Calculated properties

r2SCAN gives tetragonal Pt2Si a charge-current spin polarization P_j (majority spin positive) of 0.0 %, a minimum plasma energy ħω_p over all directions of 6.21 eV, a largest principal value of the plasma frequency tensor of 9.22 eV, a resistivity–MFP product of 10.9 10⁻¹⁶ Ω m², a resistivity–mean free path product along the most favorable axis of 6.4 10⁻¹⁶ Ω m² and a ρλ figure of merit along the least favorable axis of 16.9 10⁻¹⁶ Ω m².

r2SCAN gives L21 AlHfPd2 a theoretical density of 10.67 g/cm3, an energy relative to competing phases of -2 meV atom⁻¹, a cohesive energy of 5.37 eV atom⁻¹ and a DOS(E_F) of 0.55 per eV per atom.